hybrid DFT (HSE06) run on IGZO in No. 10, Pt_{Ga}, Ga and Zn ordered in rows, charge +2, spin 1/2, about C1 symmetry, nucleus: In with 6 O at 2.13 to 2.25 Å, 3.68 Å from the atom with the most spin (remark: the isotropic part lacks core polarization) finished: Fermi contact hyperfine parameter a of ¹¹⁵In = -3.99 MHz, ¹¹⁵In anisotropic HF coupling A_aniso (A∥ = A_iso + 2A_aniso) = 0.29 MHz
r2SCAN on HSE06 geometries run on c-indium(III) oxide, nearest-neighbor Fᵢ–N_{O} pair, charge -1, spin 1/2, about C1 symmetry, nucleus: In with 5 O at 2.12 to 2.27 Å and 1 F at 2.22 Å, 2.57 Å from the atom with the most spin (remark: a lower, rearranged state exists; the isotropic part lacks core polarization) finished: Fermi contact hyperfine parameter a of ¹¹⁵In = -218 MHz, ¹¹⁵In anisotropic HF coupling A_aniso (A∥ = A_iso + 2A_aniso) = 10.6 MHz